Within HSE06@PBE, the indium gallium aluminum arsenide InGaAlAs3 in Imm2 is found to have a calculated band gap of 0.93 eV.

The V_Ga⁰ defect (site 2 of 3) in indium gallium nitride InGaN2 in Cm (supercell of 36 atoms) was studied in DFT (r2SCAN), where its mean outward shift of the defect site's first shell of neighbours equals 0.283 Å and its largest shift of a host atom equals 0.336 Å.

Within DFT (r2SCAN), the (001) surface of Cd in I4/mmm (7.2 Å film) is found to have a mean distance to the nearest neighbour of 2.975 Å, a distance between the film's outermost nuclei of 5.861 Å and a shortest distance between two atoms of 2.931 Å.

The (0 1 0) face of In3P2As in Imm2 (6.3 Å thin film) was studied in DFT-LDA (remark: doubtful: it includes the strain energy of another functional's geometry), where its surface energy equals 0.80 J/m².

Within DFT (PBEsol), Ge2SiC in P3m1 is found to have a lattice constant a of 3.508 Å and a lattice constant c of 12.00 Å.

The V_Hf⁰ defect (next to 3 S and 3 Se) in HfSSe in Cm (supercell of 27 atoms) was studied in HSE06@PBE, where its calculated widest gap near the Fermi level equals 1.857 eV and its calculated gap between filled and empty levels equals 1.857 eV.

Within r2SCAN+rVV10, the (0 0 1) face of aluminum nitride AlN in Fm-3m (10.1 Å thin film) is found to have an electron affinity of 1.17 eV. As measured, AlN (wurtzite, P63mc) has an electron affinity of 1.9 eV (298 K).

Within revTPSS, the (11-20) face of Si3Ge2Sn in P3m1 (hydrogen-terminated film, 8.1 Å thick) (remark: doubtful: it includes the strain energy of another functional's geometry) is found to have a surface energy relative to the bulk and H2 molecules of 0.183 J/m².

Within DFT (r2SCAN), the (0 0 1) face of intermetallic ScAu2 in I4/mmm (13.2 Å thin film) is found to have a density of states within about 0.2 eV of the Fermi level of 0.693 states/eV per atom.

Within DFT (PBE), Si3CGe2 in I-4m2 (remark: doubtful) is found to have a density of states within about 0.2 eV of the Fermi level of 0.077 states/eV per atom.

The (110) surface of TiMoSi4 in F222 (6.1 Å film) was studied in RPBE, where its density of states within about 0.2 eV of the Fermi level equals 0.609 states/eV per atom.

Within DFT (PBEsol), the Bi_S defect (site 3 of 5) in Cd3Zn3S5Se in P3m1 (substituted fraction x = 1/15) is found to have a lattice constant a of 3.983 Å, a lattice constant c of 20.05 Å, a mean distance from the doped site to its 4 nearest neighbours of 2.779 Å and a change in volume per atom of 2.072 %.

Within DFT (PBEsol), a neutral Mg vacancy in MgZnO2 in C2/m (48-atom cell, from the pure elements) is found to have a defect formation energy of 7.17 eV.

Within DFT-LDA, a sheet of SiMoN2H4 in Amm2 (2 layers) is found to have an electron affinity of 4.80 eV.

Within rev-vdW-DF2, the (1 1 0) face of TiWGe2Si2 in F222 (6.2 Å thin film) is found to have a density of states within about 0.2 eV of the Fermi level of 0.580 states/eV per atom.

the hafnium zirconium carbide HfZrC2 in R-3m was studied in DFT (PBEsol), where its volume equals 12.5 Å³ per atom.